GGA-PBEsol gives ordered Hf0.5Zr0.5O2 (space group I41/a, No. 88) a calculated energy band gap of 4.23 eV.
HSE06@PBE gives BaSeS (010) (space group Cc, No. 9) (slab thickness = 7.2 Å) a calculated energy band gap of 2.05 eV.
optB86b-vdW gives chalcopyrite ZnSnAs2 a calculated energy band gap of 0.00 eV. As measured, it has a band gap of 0.73 eV (chalcopyrite, at Γ).
DFT-LDA gives CoNiB2 (010) (space group Amm2, No. 38) (slab thickness = 7.3 Å) a calculated energy band gap of 0.00 eV.